Calculated properties

- Co₃Pd (Pmmn): EAM (force field) arithmetic mean of the Voigt and Reuss shear moduli 53.95 GPa, isotropic Young's modulus in the Voigt–Reuss–Hill (VRH) scheme 147.0 GPa, Poisson's ratio (Voigt–Reuss–Hill average) 0.363, isotropic aggregate VP 5.092 km s⁻¹, transverse elastic wave velocity in the polycrystal 2.362 km s⁻¹, elastic Debye temperature θD 344.4 K
- Cr₃Mn (Cmcm): PET-OMat-S (machine-learned potential) arithmetic mean of the Voigt and Reuss shear moduli 108.7 GPa, isotropic Young's modulus in the Voigt–Reuss–Hill (VRH) scheme 272.9 GPa, Poisson's ratio (Voigt–Reuss–Hill average) 0.255, isotropic aggregate VP 6.564 km s⁻¹, transverse elastic wave velocity in the polycrystal 3.763 km s⁻¹, elastic Debye temperature θD 552.9 K
- UAsS (P4/nmm): MACE-MPA-0 (machine-learned potential) arithmetic mean of the Voigt and Reuss shear moduli 64.46 GPa, isotropic Young's modulus in the Voigt–Reuss–Hill (VRH) scheme 157.6 GPa, c11 186.3 GPa, c12 91.83 GPa, c13 37.42 GPa, c33 160.6 GPa
- Ru₄ZnGa₅ (P4/mmm): r2SCAN meta-GGA (remark: doubtful) arithmetic mean of the Voigt and Reuss shear moduli 78.25 GPa, isotropic Young's modulus in the Voigt–Reuss–Hill (VRH) scheme 205.5 GPa, c44 72.44 GPa, Poisson's ratio (Voigt–Reuss–Hill average) 0.313, isotropic aggregate VP 5.395 km s⁻¹, transverse elastic wave velocity in the polycrystal 2.813 km s⁻¹
- AgMnTiS₄ (Imma): MACE-MPA-0 (machine-learned potential) arithmetic mean of the Voigt and Reuss shear moduli 20.31 GPa, isotropic Young's modulus in the Voigt–Reuss–Hill (VRH) scheme 55.46 GPa, Poisson's ratio (Voigt–Reuss–Hill average) 0.365, isotropic aggregate VP 4.853 km s⁻¹, transverse elastic wave velocity in the polycrystal 2.237 km s⁻¹, elastic Debye temperature θD 277.3 K
- SiTe (Cmc2₁), Cmc21 symmetry before relaxation: r2SCAN+rVV10 arithmetic mean of the Voigt and Reuss shear moduli 18.30 GPa, isotropic Young's modulus in the Voigt–Reuss–Hill (VRH) scheme 45.17 GPa, Poisson's ratio (Voigt–Reuss–Hill average) 0.234
- Co₅Ni₂Si₂Ge₂ (P3m1): MACE-MPA-0 (machine-learned potential) arithmetic mean of the Voigt and Reuss shear moduli 59.72 GPa, isotropic Young's modulus in the Voigt–Reuss–Hill (VRH) scheme 161.4 GPa, c11 300.4 GPa, c12 187.9 GPa, c13 97.75 GPa, c33 281.0 GPa
- Mg3Cu2Hg2P4 (P-3m1): PET-OMat-S (machine-learned potential) arithmetic mean of the Voigt and Reuss shear moduli 14.48 GPa, isotropic Young's modulus in the Voigt–Reuss–Hill (VRH) scheme 40.71 GPa, c11 112.3 GPa, c12 81.28 GPa, c13 49.08 GPa, c33 85.16 GPa
- Hf₄C₃O (Cmmm): MACE-MPA-0 (machine-learned potential) arithmetic mean of the Voigt and Reuss shear moduli 167.9 GPa, isotropic Young's modulus in the Voigt–Reuss–Hill (VRH) scheme 416.1 GPa, Poisson's ratio (Voigt–Reuss–Hill average) 0.239, isotropic aggregate VP 6.147 km s⁻¹, transverse elastic wave velocity in the polycrystal 3.599 km s⁻¹, elastic Debye temperature θD 515.1 K
- ordered CaCuCrTe₀.₅S₂.₅ (Pm): r2SCAN meta-GGA arithmetic mean of the Voigt and Reuss shear moduli 31.53 GPa, isotropic Young's modulus in the Voigt–Reuss–Hill (VRH) scheme 81.28 GPa, maximum spin magnetic moment on a single atom 3.015 Bohr magnetons, Poisson's ratio (Voigt–Reuss–Hill average) 0.289, isotropic aggregate VP 4.989 km s⁻¹, transverse elastic wave velocity in the polycrystal 2.718 km s⁻¹
- ordered Cd₀.₇₅Zn₀.₂₅S₀.₇₅Se₀.₂₅ (P4/mmm): PET-MAD-S 1.6 (machine-learned potential) arithmetic mean of the Voigt and Reuss shear moduli 37.16 GPa, isotropic Young's modulus in the Voigt–Reuss–Hill (VRH) scheme 96.71 GPa, c11 127.4 GPa, c12 55.06 GPa, c13 56.98 GPa, c33 137.2 GPa
- PtGeTe (Pca2₁): DFT (PBEsol) arithmetic mean of the Voigt and Reuss shear moduli 68.96 GPa, isotropic Young's modulus in the Voigt–Reuss–Hill (VRH) scheme 174.8 GPa, Poisson's ratio (Voigt–Reuss–Hill average) 0.268, isotropic aggregate VP 4.504 km s⁻¹, transverse elastic wave velocity in the polycrystal 2.537 km s⁻¹, elastic Debye temperature θD 307.4 K
- Zr₄C₂AsSe (P6̄m2): MACE-MPA-0 (machine-learned potential) arithmetic mean of the Voigt and Reuss shear moduli 84.83 GPa, isotropic Young's modulus in the Voigt–Reuss–Hill (VRH) scheme 213.8 GPa, c11 247.9 GPa, c12 79.46 GPa, c13 108.5 GPa, c33 251.8 GPa
- Pd₉CoSn₂ (P4/mmm): SevenNet-0 (machine-learned potential) arithmetic mean of the Voigt and Reuss shear moduli 40.41 GPa, isotropic Young's modulus in the Voigt–Reuss–Hill (VRH) scheme 111.9 GPa, c11 203.3 GPa, c12 143.2 GPa, c13 146.1 GPa, c33 183.6 GPa
- In3Ga2BAs6 (P3m1): PET-OMAD-S (machine-learned potential) arithmetic mean of the Voigt and Reuss shear moduli 28.02 GPa, isotropic Young's modulus in the Voigt–Reuss–Hill (VRH) scheme 72.94 GPa, c11 95.82 GPa, c12 42.67 GPa, c13 36.84 GPa, c33 131.3 GPa
- SrHOBr (P6₃mc): MACE-MPA-0 (machine-learned potential) arithmetic mean of the Voigt and Reuss shear moduli 14.54 GPa, isotropic Young's modulus in the Voigt–Reuss–Hill (VRH) scheme 38.29 GPa, c11 62.82 GPa, c12 25.40 GPa, c13 20.64 GPa, c33 55.94 GPa